According to DFT-HSE06, interstitial Ti in 4H-SiC (space group P63mc) (4H polytype, charge +3, spin 1/2, about Cs symmetry, nucleus: Si with 4 C at 1.84 to 1.97 Å and 1 Ti at 2.54 Å, 2.54 Å from the atom with the most spin) (remark: the isotropic part lacks core polarization) has a smallest-magnitude principal value of the ²⁹Si hyperfine tensor of 3.52 MHz, an intermediate-magnitude principal value of the ²⁹Si hyperfine tensor of 4.61 MHz and a silicon-29 hyperfine interaction along the principal axis of strongest coupling of 6.78 MHz.

At the DFT-r2SCAN level, P at the Σ13 (31-40)[0001] STGB in hcp Ru (solute coverage of one atom per 0.83 nm²) (remark: only its sign was checked against measurements; the host has moments that may be an artifact) shows a Δ(2γ_int) per solute atom in the Rice-Wang model, solute at its most stable site on either fracture surface (negative = embrittling) of -1.05 eV and a ΔW_sep (solute at its lowest-energy fracture-surface site) of -0.20 J m-2.